DFT results

We ran rev-vdW-DF2//r2SCAN+rVV10 on the reaction O-H* + SiH(NMe2)3 → O-SiH(NMe2)2* + HNMe2 (first ligand exchange) on hydroxylated ZnO(10-10) (wurtzite) with 3.0 terminal OH, 3.0 bridging OH and 3.0 H2O per square nanometre (1.34 nm² cell) (remark: not checked against measurements) and found that its adsorption energy before reaction (negative if bound) is -0.69 eV, its reaction energy (from the separated reactants to the separated products) is -0.28 eV and its reaction energy (from the separated reactants to the separated products, at the best site found) is -0.96 eV.
We ran LAK on r2SCAN geometries on a Ga atom (neighbours O at 1.84, 1.85 and 1.86 Å; H at 1.62 Å; nearest metal Zn at 3.01 Å; 1.62 Å from the defect) at an O vacancy holding one H (charge +1; as H on metal; the missing O was bonded to 2 Ga and 1 Zn; nearest metals Ga at 1.7 Å, Zn at 2.0 Å, Ga at 2.9 Å, Zn at 3.1 Å and Ga at 3.4 Å) in non-crystalline Ga-Zn oxide of metal composition Ga:Zn = 1:5 (remark: such values missed their lab check; a learned potential made the glass) and found that its quadrupole coupling C_Q of ⁷¹Ga is 7.8 MHz and its field-gradient asymmetry η is 0.73.
When H2O adsorbed on Ru(0001) precovered with 1.3 cod per nm² (1.59 nm² cell, cod: 1,5-cyclooctadiene) is calculated with rev-vdW-DF2 (remark: this method missed its lab check on clean surfaces), the adsorption energy (negative if bound) is -0.51 eV.
We ran r2SCAN+rVV10 on a surface O atom (bonded to 3 Zr, and to Zr of the adsorbate; 0.8 Å below the adsorbate-free surface's top heavy atom) beside the adsorbed product of the step O-Zr(C5H5)(NMe2)2* + O3 → O-Zr(C5H5)(NMe2)(NMeCH2-OOOH)* (earlier: ZrCp(NMe2)3 binds at O-H and loses NMe2 as HNMe2) on hydroxyl-covered monoclinic ZrO2(-111) with a bridging OH density of 4.5 × 10¹⁴ cm⁻² (coverage 0.75 per nm²) (remark: the product may have lower forms) and found that its shortest bond length O-Zr is 2.22 Å, its longest bond length O-Zr is 2.37 Å and its bond length O-Zr (to the adsorbate) is 2.17 Å.